Calculated properties

ordered Ga0.5Al0.5BN2 (Pm), +1.5% (010) biaxial strain by PBEsol -> strain energy 7.523 meV per atom, average in-plane normal stress (+ tensile, − compressive) 9.714 GPa
ScTi2Si2 (P4/mbm) by PET-MAD-S 1.6 (machine-learned potential) -> formation energy per atom -0.74 eV/atom
2H-WS2 (P63/mmc), +1.12% [11-20]/[0001] shear strain by r²SCAN+D3(BJ) -> lowest ω_opt(Γ) (< 0 if imaginary) 25.42 cm^-1
Ga2AlNP2 (Imm2), -1% (001) biaxial strain by PBEsol on HSE06 bands with spin–orbit coupling -> electron mobility (directional average, 300 K) 1382 cm2/V·s, mean μ_e in the strained plane at 300 K 1202 cm2/V·s, μ_e at 300 K (⊥ strained plane) 1742 cm2/V·s, hole mobility at 300 K averaged over x, y and z 177.5 cm2/V·s, 300 K hole mobility in the direction normal to the strained plane 84.56 cm2/V·s